According to r²SCAN, the W_Cu substitutional defect at the Σ5(310)[001] STGB in fcc Cu (boundary decorated with one W atom per 0.20 nm², elongated along its normal at 0 K with the cross-section held fixed, bicrystal cell of 40 sites, smallest width 3.6 Å, interboundary distance 12 Å) has a σ̄_lat at peak normal stress, tension positive of 14.7 GPa and a shear stress acting on the interface plane at the normal-stress maximum of 0.0 GPa.